DFT results

## amorphous Al2O3 with 7.2 OH per nm², bis(ethylcyclopentadienyl)ruthenium adsorbed on a full inhibitor layer of (dimethylamino)trimethylsilane (bound by SiMe3(NMe2) + H* → SiC3H9* + C2H7N; 2.7 per nm²), 1.11 nm² cell
ωB97M-V//r²SCAN+rVV10 results
remark: not checked against measurements; one patch of a glass that a learned potential made; the slab has a lower form
non-dissociative adsorption energy (negative if bound): -0.88 eV

## amorphous phase of SiO2, one H2 molecule
rev-vdW-DF2 on r²SCAN+rVV10 geometries results
remark: not checked against measurements; a learned potential made the glass
solution energy at the most stable site (relative to the free gas, negative if bound, median of 5 cells): -0.14 eV

## gaseous Si(nPr)F2, name: difluoro(propyl)silicon
PBE0-D3(BJ)//ωB97X-D3(BJ) results
remark: not checked against measurements
VIE: 8.57 eV
adiabatic ionisation energy: 7.18 eV
vertical first electron affinity: 0.80 eV
vertical photodetachment energy of the anion: 2.07 eV

## pseudomorphic Nb on monolayer WS2, 1 monolayer
r²SCAN+rVV10 results
E_vac − EF: 4.38 eV
shortest distance between the first layer and substrate S atoms: 2.38 angstrom
q_Bader per atom (first layer): 0.68 e
absolute Hirshfeld spin moment per atom of the top layer: 0.00 Bohr magnetons
εd − EF (top layer): 0.39 eV

## In-Ga-Zn oxide (amorphous, 5:1:3 metal atomic ratio), O atom (bonded to 3 In and 1 Zn at 2.02 to 2.31 Å), defect-free, quenched sample 3
HSE06 on r²SCAN geometries results
remark: such values missed their lab check; a learned potential made the glass
¹⁷O QCC (C_Q): 3.47 MHz

## isolated neutral Ag–Hg atom pair, lowest electronic state found
scalar-relativistic r²SCAN results
highest occupied molecular orbital energy at a separation of 0.4 Å: -5.26 eV
highest occupied molecular orbital energy at a separation of 0.45 Å: -4.09 eV
highest occupied molecular orbital energy at a separation of 0.5 Å: -6.23 eV
highest occupied molecular orbital energy at a separation of 0.6 Å: -2.74 eV
highest occupied molecular orbital energy at a separation of 0.7 Å: -2.54 eV
highest occupied molecular orbital energy at a separation of 0.8 Å: -3.52 eV

## CrBr3⁻ + O dissociation channel of isolated CrOBr3⁻
ωB97M-V//ωB97X-D3(BJ) results
remark: not checked against measurements; unsure, as CCSD(T) disagrees
fragmentation energy at 0 K: 4.22 eV

## complex of Mg-for-Al and Hf-for-Al substitutions at a (11-20)-plane 180° domain wall in the wurtzite phase of AlN, the armchair inversion boundary, charge 0, defect at (0.333, 0.667, 0) and (-0.667, -0.333, 0) of the non-polar parent's cell, one defect per 107 Å² of wall, wall moving held flat
r²SCAN+rVV10 results
remark: not checked against measurements
overall migration barrier of the domain wall past the defect in the easier direction: 2.120 eV
maximum cumulative energy rise as the domain wall passes the defect, harder direction: 2.120 eV
pristine-wall migration barrier for the same area of wall: 2.042 eV

## bare Ru(0001), reaction C2H5O* → C2H5* + O* at a full inhibitor layer of ethanol (bound by EtOH → C2H5O* + ½ H2; 5.7 per nm²), 1.57 nm² cell
transition-state theory on rev-vdW-DF2//r²SCAN+rVV10 results
remark: r2SCAN+rVV10 missed its lab check on layers' densities and losses; the reference surface relaxed to a lower form; with estimated vibrations
decadic logarithm of the rate constant for the forward step in s⁻¹ at 250 °C: 0.3

## (2×2)-O_fcc/Ir(111) at θ_O = 0.25, O atom (bonded to O, and to Ir of the surface) of intact adsorbed O2, coverage 0.98 per nm²
RPBE ΔSCF on r²SCAN+rVV10 geometries results
remark: not checked against measurements
ΔEB(O 1s) relative to O bound to 2 H in H2O(g), with the adsorbate-free work function φ added to the Fermi-referenced EB: -3.71 eV

## non-crystalline InGaZnO4 carrying 6.9 OH per nm² of surface, N atom (in C10H31N5Ta; bonded to 2 C and Ta, and to Ga of the surface) of reacted Ta(NMe2)5 (turned into C10H31N5Ta (with H from the slab, on Ga and O)), coverage 0.86 per nm²
HSE06 ΔSCF on r²SCAN+rVV10 geometries results
remark: not checked against measurements; one small patch, and a learned potential made the glass; the surface is metastable, as it has a lower form; other products may be lower
core-level N 1s binding-energy shift (relative to N bonded to 2 C and Ta in gaseous Ta(NMe2)5, the mean over its unlike such atoms): 0.63 eV

## initially clean a-HfO2 after O → 2 Cl exchange at 5.0 O sites per nm², 1.20 nm² cell
HSE06//r²SCAN+rVV10 results
remark: a rebuilt layer, which a real surface needn't reach; one patch of a glass that a learned potential made
ΔV_vac relative to the unmodified surface, referenced to the bulk-like potential in the slab interior: 1.51 eV

## hydroxylated m-ZrO2(-111) with 4.5 bridging OH groups per nm², reaction O-H* + SiH2(NEt2)2 → O-SiH2(NEt2)* + HNEt2 (first ligand exchange), 1.33 nm² cell
RPBE//r²SCAN+rVV10 results
remark: not checked against measurements; the by-product is still bonded
pre-desorption reaction energy, from separated reactants to adsorbed products: 0.96 eV
desorption energy of the gaseous product: -0.48 eV

## amorphous In-Zn-O (In:Zn = 5:1)
r²SCAN results
remark: a learned potential made the glass
mean In–O bond length, d(In–O): 2.181 angstrom
mean Zn–O bond length, d(Zn–O): 2.024 angstrom
average coordination number of In: 5.50
average coordination number of Zn: 4.30
average coordination number of O: 3.74

## amorphous Ga-Zn-O with Ga:Zn = 5:1, Ga atom (neighbours O at 1.81, 1.82, 1.82 and 1.93 Å; nearest metal Ga at 2.87 Å; 3.09 Å from the defect) at an O vacancy holding one H (charge 0; as H on metal; the missing O was bonded to 2 Ga and 1 Zn; nearest metals Ga at 1.8 Å, Ga at 2.0 Å, Zn at 2.4 Å, Ga at 3.1 Å and Ga at 3.1 Å)
LAK on r²SCAN geometries results
remark: not checked against measurements; a learned potential made the glass; the isotropic part lacks core polarization; this form is never the stable one in HSE06
⁶⁹Ga isotropic hyperfine coupling constant: -35.8 MHz
smallest-magnitude principal value of the ⁶⁹Ga hyperfine tensor: -34.7 MHz
⁶⁹Ga hyperfine coupling Ayy (intermediate-magnitude principal value): -35.6 MHz
⁶⁹Ga HFC tensor principal value of greatest magnitude: -37.1 MHz

## oxidation of the Si-Si bond in the SiGe cluster model Si(GeH3)2(OH)-SiH3 by aqueous H2O2, 3 further explicit waters, etchant at 1 mol/L, multistep oxidation
LC-ωPBE-D3(BJ)/SMD//B3LYP-D4 results
remark: this method missed its lab check
complexation free energy at 25 °C (reactant complex minus separated reactants): 20.7 kJ mol⁻¹
ΔGIM relative to the sum of the isolated reactants (adduct intermediate, T = 25 °C): 85.7 kJ mol⁻¹
relative Gibbs energy of TS2 at 25 °C (forming Si-O, breaking Si-Si and O-O, transferring H, separated reactants = 0): 135.0 kJ mol⁻¹
G(product complex) − G(separated reactants) at 25 °C: -490.7 kJ mol⁻¹

## charge-compensated Sm-doped tetragonal HfO2 (P42/nmc) with Sm on 18.8% of cation sites and vacancies on 4.69% of O sites, stress-free, one quasi-random Hf26Sm6O61 cell
HSE results
remark: not checked against measurements; the tetragonal cell is distorted, and is tetragonal only on average; nearer to cubic than to tetragonal
min(apc, bpc, cpc): 5.150 angstrom
median of the three pseudocubic lattice parameters: 5.160 angstrom
longest pseudocubic lattice constant: 5.175 angstrom

## beta-gallium oxide, Pt-on-Ga substitution, octahedral Ga site, charge +1, no free-carrier scattering, 1e20 defects/cm³, averaged over directions
r²SCAN + T-matrix and Boltzmann transport results
remark: this method missed its lab check on dopants that give free carriers; the defect's scattering is probably a little low
lattice thermal conductivity κL at 200 K: 26.1 W/mK
lattice thermal conductivity κL at 400 K: 12.3 W/mK
lattice thermal conductivity κL at 600 K: 8.14 W/mK

## non-crystalline Ta2O5 with 4.7 surface OH groups per square nanometer, reaction C3H9Si* + H2O → C3H10OSi + H* at a full inhibitor layer of (dimethylamino)trimethylsilane (bound by SiMe3(NMe2) + H* → SiC3H9* + C2H7N; 3.9 per nm²), 1.27 nm² cell
HSE06-D3(BJ)//r²SCAN+rVV10 results
remark: r2SCAN+rVV10 missed its lab check on layers' densities and losses; one patch of a glass that a learned potential made; the slab has a lower form
reaction energy from the separated reactants to the adsorbed products: -0.26 eV
overall energy change of reaction from isolated reactants to isolated products: 0.77 eV
desorption energy of the gaseous by-product: 1.03 eV

## gaseous Ru(OMe), name: methoxoruthenium
PBE0-D3(BJ)//ωB97X-D3(BJ) results
remark: not checked against measurements
VIE: 7.38 eV
adiabatic ionisation energy: 7.23 eV

## Mo (110), bare, tricarbonyl(trimethylenemethane)ruthenium adsorbed on a full inhibitor layer of acetic acid (bound by AcOH → C2H3O* + O* + ½ H2; 3.9 per nm²), less one molecule per cell,, 1.54 nm² cell
r²SCAN+rVV10 results
remark: not checked against measurements; it binds more strongly between the inhibitors
non-dissociative adsorption energy (negative if bound): -0.64 eV

## isolated neutral Xe–Pb atom pair, lowest electronic state found, relative to the separate atoms
scalar-relativistic CCSD(T) results
remark: not checked against measurements
interaction potential at an internuclear distance of 1 Å: 397.8 eV
interaction potential at an internuclear distance of 1.1 Å: 259.1 eV

## CH3CH(ads) → CH3C(ads) + H(ads) on Al-terminated γ-TiAl(110)
RPBE//rev-vdW-DF2 results
remark: not checked against measurements
reaction energy with each species adsorbed separately: -0.31 eV

## thermal ALD of CuAl2 on Al-terminated θ-CuAl2(001) from [CuI]3, then Al(C2H5)3, doses: 10 Pa for 2 s then 100 Pa for 10 s, with 5 s purges
a mean-field microkinetic model on r²SCAN+rVV10//rev-vdW-DF2 (worse than guessing on published processes) results
remark: this model missed its lab check; growth from the precursor alone may be false; saturation is unsure, as dense layers rebuild the surface; self-limited growth, off the film's composition, with solid C favoured
net Al growth per cycle at 200 °C: 0.00 atoms/nm²
net Cu growth per cycle at 200 °C: 1.3 atoms/nm²